{"formula": "Cu diffusion in bulk Ir", "xc": "GGA-PBEsol", "remark": "the same calculation in r2SCAN missed its lab check", "energy of the substitutional Cu above the most stable state of Cu there [eV]": 0.00, "energy of the pair of substitutional Cu and a vacancy on Ir sites above the most stable state of Cu there [eV]": 1.90}
{"formula": "Cu diffusion along the coincidence interface of Ru(0001) with two sheets of graphene", "case": "matched at 13:16 surface cells, rotated by 13.9°, graphene strained by -1% and -1%", "xc": "rev-vdW-DF2", "remark": "the same calculation in r2SCAN missed its lab check; an idealized interface", "energy of the substitutional Cu above the most stable state of Cu there [eV]": 0.00, "energy of the pair of substitutional Cu and a vacancy on Ru sites above the most stable state of Cu there [eV]": 1.01}